Simulation summary

trigonal CsTlTaCl₆ [P3m1, No. 156]
functional: r2SCAN-L
mean density of states in a window of roughly ±0.2 eV centred on E_F: 1.132 states/eV per atom

NiCu3 [Pmm2], on the lattice of AuCu3
functional: HSE06 hybrid DFT
mean density of states in a window of roughly ±0.2 eV centred on E_F: 0.309 states/eV per atom
Fermi velocity averaged over the Fermi surface: 8.254 10⁵ m/s

hexagonal ScAuSn [P6₃/mmc, No. 194]
functional: OFR2
mean density of states in a window of roughly ±0.2 eV centred on E_F: 0.386 states/eV per atom
ΔE (vs. P6̄2m phase): 48.82 meV/atom

Y3SiN [Pm-3m]
functional: GGA-PBEsol
remark: doubtful: two programs disagree under PBEsol
mean density of states in a window of roughly ±0.2 eV centred on E_F: 0.545 states/eV per atom

1T-molybdenum disulfide [P3̄m1, No. 164]
functional: rSCAN
mean density of states in a window of roughly ±0.2 eV centred on E_F: 0.404 states/eV per atom
Fermi velocity averaged over the Fermi surface: 3.944 10⁵ m/s

hexagonal MoIr₃ [P6₃/mmc, No. 194], +3% [11̄00] uniaxial strain
functional: WC
mean density of states in a window of roughly ±0.2 eV centred on E_F: 0.627 states/eV per atom

orthorhombic Nb₅As [Cmmm, No. 65]
functional: BEEF-vdW
mean density of states in a window of roughly ±0.2 eV centred on E_F: 0.816 states/eV per atom

HfNb3N2 [P4mm]
functional: HSE06 hybrid DFT
mean density of states in a window of roughly ±0.2 eV centred on E_F: 0.499 states/eV per atom
G_H: 118.4 GPa
polycrystalline Young's modulus (Hill): 303.2 GPa
elastic modulus C11: 377.8 GPa
elastic modulus C12: 147.8 GPa
elastic modulus C13: 152.7 GPa

VWGe4 [C2/m], -2.4% biaxial strain in the (100) plane, other dimensions held
functional: GGA-PBEsol
mean density of states in a window of roughly ±0.2 eV centred on E_F: 0.355 states/eV per atom
strain energy: 23.87 meV/atom
average of the two in-plane principal stresses (tension taken as positive): -11.40 GPa

tetragonal Ag₅Al₄ [I4/mmm, No. 139]
functional: GGA-PBEsol
mean density of states in a window of roughly ±0.2 eV centred on E_F: 0.351 states/eV per atom
ΔE (vs. P1̄ phase): 29.20 meV/atom

tetragonal Hf₂Ti₃N₅ [I4/mmm, No. 139]
functional: DFT-LDA
mean density of states in a window of roughly ±0.2 eV centred on E_F: 0.392 states/eV per atom

tetragonal LaNiSnGe₂ [I4mm, No. 107]
functional: WC
mean density of states in a window of roughly ±0.2 eV centred on E_F: 0.275 states/eV per atom

Zr3Ga2 [P4/mbm]
functional: r2SCAN meta-GGA
mean density of states in a window of roughly ±0.2 eV centred on E_F: 1.035 states/eV per atom

monoclinic Zr₂Ta₂NbCo [C2/m, No. 12], [001] axis strained by +2%, remaining dimensions unchanged
functional: MS1
mean density of states in a window of roughly ±0.2 eV centred on E_F: 0.730 states/eV per atom

hexagonal Pd₃Cd [P6₃/mmc, No. 194]
functional: HISS
mean density of states in a window of roughly ±0.2 eV centred on E_F: 0.336 states/eV per atom

tetragonal NbGe₂ (niobium digermanide) [I4/mmm, No. 139], +0.75% equibiaxial strain in (001)
functional: r2SCAN+D3(BJ)-ATM+SOC
mean density of states in a window of roughly ±0.2 eV centred on E_F: 0.296 states/eV per atom
Fermi velocity averaged over the Fermi surface: 7.328 10⁵ m/s
strain energy: 1.873 meV/atom
average of the two in-plane principal stresses (tension taken as positive): 2.500 GPa

MoNi5Al4 [P4/mmm], +0.5% biaxial strain in the (001) plane
functional: r2SCAN meta-GGA
mean density of states in a window of roughly ±0.2 eV centred on E_F: 0.600 states/eV per atom
strain energy: 0.225 meV/atom
average of the two in-plane principal stresses (tension taken as positive): 0.818 GPa

monoclinic CrCo₂Te₄ [C2/m, No. 12]
functional: v2-sregTM
mean density of states in a window of roughly ±0.2 eV centred on E_F: 0.372 states/eV per atom
spin polarization near E_F: 70.80 %
largest atomic spin magnetic moment: 2.961 μB

MgNi4Ga3 [R-3m], at 8 GPa
functional: optPBE-vdW
mean density of states in a window of roughly ±0.2 eV centred on E_F: 0.429 states/eV per atom

orthorhombic MgZr₃O [Cmcm, No. 63]
functional: r2SCAN+rVV10
mean density of states in a window of roughly ±0.2 eV centred on E_F: 0.553 states/eV per atom

monoclinic LiScTaCoCu₂Al₃ [Pm, No. 6], -1.6% equibiaxial strain in (001)
functional: r2SCAN+SOC
mean density of states in a window of roughly ±0.2 eV centred on E_F: 0.646 states/eV per atom

tetragonal Mo₂Ni [I4/mcm, No. 140], +1.6% equibiaxial strain in (001)
functional: DFT-LDA
mean density of states in a window of roughly ±0.2 eV centred on E_F: 1.084 states/eV per atom

trigonal AuAgIn₂ [P3m1, No. 156], at a pressure of 3 GPa
functional: TPSS
mean density of states in a window of roughly ±0.2 eV centred on E_F: 0.335 states/eV per atom

orthorhombic Ag₄InSn₂Sb [Pmm2, No. 25]
functional: GGA-PBEsol
mean density of states in a window of roughly ±0.2 eV centred on E_F: 0.349 states/eV per atom